Simulation summary

| Crystal | Symmetry | System | Method | Tensile surface stress averaged over directions [N/m] |
|---|---|---|---|---|
| ruarsite (RuAsS) | P21/c | (001) surface, ending in As over S | r2SCAN | -0.9 |
| Sn5TeSe4 | C2/m | (101) surface, ending in Sn5TeSe4 over Sn5TeSe4 | r²SCAN+rVV10 | -0.2 |